## 4H-SiC, Cl_C-B_C, 4H polytype, charge +1, spin 1/2, on the hexagonal site of C and the quasi-cubic site of C, about Cs symmetry, nucleus: Si with 4 C at 1.88 to 1.91 Å and 1 Si at 2.61 Å, 2.61 Å from the atom with the most spin
hybrid DFT (HSE06) results
remark: rough, as it's sensitive to the k-mesh; the isotropic part lacks core polarization
weakest principal silicon-29 hyperfine coupling: -12.7 MHz
²⁹Si principal hyperfine coupling constant (intermediate in magnitude): -12.8 MHz
²⁹Si principal hyperfine coupling constant of largest magnitude: -16.0 MHz

## In1 P1 (F-43m), N_P at the In core of the 30° Shockley partial dislocation, Burgers vector 1/6⟨112⟩, line along ⟨110⟩, glide plane (111), core structure: glide set, with its core atoms paired along the line, one defect per 16.7 Å of line
DFT (r2SCAN) results
dNN(N), bulk, q = 0: 2.25 Å
Löwdin charge of N in the bulk, charge state 0: -0.81 e
ΔV_rel (bulk, q = 0): -25.2 Å^3

## m-ZrO2, Ga_Zr-F_O, charge -1, spin 1/2, on the O site with 3 Zr at a mean 2.09 Å, about C1 symmetry, nucleus: O with 2 Zr at 2.03 to 2.06 Å and 1 Ga at 2.07 Å, 2.07 Å from the atom with the most spin
PBEsol on HSE06 geometries results
remark: this charge is never the stable one
a_iso(¹⁷O): -30.9 MHz
¹⁷O anisotropic hfi parameter (A∥ − a)/2: -5.45 MHz
¹⁷O quadrupole coupling constant: -1.35 MHz
site spin magnetisation (Voronoi-cell integration): 0.043 electrons

## reaction HF* → F* + H* on Ru/Si-terminated CsCl-type RuSi(110) precovered with 10.3 F per nm², A = 0.97 nm²
harmonic transition-state theory on r2SCAN+rVV10//rev-vdW-DF2 results
remark: the same calculation in rev-vdW-DF2 missed its lab check on clean surfaces' barriers; the surface itself rearranges; the layer rearranges into a lower form than its reference; the layer has a lower arrangement that the search missed; the barrier may be too high, as the path starts above the reactants' lowest state; counts from the reactant's rearranged layer; the top may be too high, as its layer is in a higher form than the reactant's; the search may have missed a lower arrangement of the layer; may include a further rebuilding of the surface; the layer is metastable; a lower path, on which other bonds change too, may exist
log10 k_fwd (s⁻¹) at 200 °C: -9.7
log10 k_fwd (s⁻¹) at 300 °C: -5.7
log10 k_fwd (s⁻¹) at 400 °C: -3.0

## rupture of the Si–N bond between Si(NH2)2 and NH in ring Si(NH2)2NH(SiH2NH)3 (cluster model of silicon nitride) by H2O in water, 3 additional explicit water molecules, pure water, associative mechanism
ωB97M-V/C-PCM//B3LYP-D4 results
remark: this method missed its lab check; ωB97M-V's Si-N barriers are far below those from measured etch rates
activation free energy at 25 °C (largest rise from the reactants or any earlier minimum): 87.9 kJ mol⁻¹
log10 of the pseudo-first-order Eyring rate constant per bond in s⁻¹ at 25 °C in pure water: -2.6

## Ru(0001) slab with H adatoms in threefold fcc sites at full monolayer coverage, N atom (in a molecule with no bond to the surface; bonded to 2 C and Si) of intact adsorbed trimethyl(pyrrolidino)silane, surface coverage 0.99 nm⁻²
RPBE ΔSCF on r2SCAN+rVV10 geometries results
remark: not checked against measurements; the hole is probably overscreened in this small cell
core-level N 1s binding-energy shift (relative to N bonded to 2 C and Si in gaseous SiMe3(NC4H8), after adding the adsorbate-free surface's work function): -0.85 eV

## monoclinic HfO2, Li_i-La_Hf, charge +2, spin 1, about C1 symmetry, nucleus: Li with 5 O at 1.80 to 2.26 Å and 3 Hf at 2.51 to 2.78 Å, part of the defect, 2.03 Å from the atom with the most spin
r2SCAN on HSE06 geometries results
⁷Li isotropic hyperfine coupling constant: -1.71 MHz
lithium-7 axial hyperfine parameter (A∥ − a_iso)/2: -0.76 MHz
nuclear quadrupole coupling constant of lithium-7: 0.19 MHz
site spin magnetisation (Voronoi-cell integration): -0.007 electrons

## α-quartz SiO2(0001) + 0.7 HCl nm⁻² (added to the bare, siloxane-closed surface), recoil ejection of Cl from the surface, 1.44 nm² slab at 0 K, outermost Cl launched along the outward normal, 1 bond to substrate Si
HSE06 on r2SCAN geometries results
remark: not checked against measurements
unrelaxed binding energy of Cl (cost of removal as a neutral atom, all atoms fixed): 5.01 eV

## OH-terminated α-Al2O3(0001) with 15.3 bridging OH nm⁻², band of the Al-O stretch of OH bonded to two Al (mixed with the bend of OH bonded to two Al; 3 modes per cell) at the reacting site after the step O-H* + MoCl5 → O-MoCl4* + HCl, simulation cell of 1.4 nm²
rev-vdW-DF2 results
remark: the product may have lower forms
d_avg of the bonds involved in the stretching mode: 1.797 Å

## dissociation of adsorbed SiH2F2 into adsorbed SiHF2 and adsorbed H on the Si-terminated (021) surface of ZrSi2 (c < a < b setting)
harmonic transition-state theory on RPBE//rev-vdW-DF2 results
remark: DFT didn't follow the whole path
log10(k_rev/s⁻¹) at 300 °C, per site at unit coverages: 1.5
log10 of the probability of reaction per surface impingement from the gas at 300 °C: -7.9

## amorphous In-Ga-Zn-O (In:Ga:Zn = 10:1:1), nearest metal to an H on metal at interstitial H (charge -1)
LAK ΔSCF on r2SCAN geometries results
remark: not checked against measurements; a learned potential made the glass; some sites aren't minima in HSE06; some sites include a lasting rearrangement of the glass; most sites probably have a lower form
In 3d XPS BE shift variability between sites where the probed atom is In (1 SD, n = 24): 0.25 eV

## BaF2(111), reaction Ba* + 2 F* + 2 HI(g) → Ba vacancy + BaI2(g) + 2 HF(g) at a top Ba atom (originally bonded to 7 F), 1.48 nm² cell
rev-vdW-DF2//r2SCAN+rVV10 results
remark: r2SCAN+rVV10 missed its lab check on which materials etch
overall reaction energy, normalised to the number of atoms removed: 5.08 eV